Computed values

formula; system; functional; remark; Arrhenius activation energy of the reaction from the adsorbed state (400 °C) [eV]; log10 of the rate constant of the reaction from the adsorbed state in s⁻¹ (400 °C); log10 of the reverse rate constant in s⁻¹ (400 °C); Arrhenius activation energy of desorption of the gaseous product (400 °C) [eV]; log10 of the rate constant of desorption of the gaseous product in s⁻¹ (400 °C); log10 of the reaction probability per collision (400 °C)
OH-terminated amorphous SiO2 (4.1 OH nm⁻²); "reaction O-H* + MoCl5 → O-MoCl4* + HCl at a full inhibitor layer of trimethoxy(phenyl)silane (bound by SiPh(OMe)3 + H* → SiC8H11O2* + CH4O; 2.1 per nm²), less one molecule per cell,, 1.45 nm² slab cell, gas phase at 10 Pa"; transition-state theory on HSE06-D3(BJ)//r2SCAN+rVV10; "not checked against measurements; one patch of a glass that a learned potential made; the reference layer relaxed to a lower form; the slab has a lower form; with estimated vibrations"; 1.31; 3.4; 4.1; 0.25; 12.4; -4.3